First-principles data

We ran r2SCAN meta-GGA on a Ga atom (bonded to 4 O at 1.80 to 1.88 Å) in amorphous InGaZnO4 cooled from the melt at 270 K/ps (defect-free, quenched sample 2) (remark: such values missed their lab check; a learned potential made the glass) and found that its C_Q(⁷¹Ga) is 13.9 MHz and its quadrupole asymmetry parameter η is 0.56.